compound  case  method  remark  shortest N-Cu distance [Å]  Bader charge of the N solute [e]  Voronoi volume of the N solute [Å³]
interstitial N at the asymmetric 52.2° grain boundary (3 -4 0)/(2 -11 10) (Σ75) in fcc Cu  site ranked 3 of 90 from the most stable by a learned potential, 1.04 solute atoms per nm²  r2SCAN  may depend on the cell's size  1.99  -1.19  8.4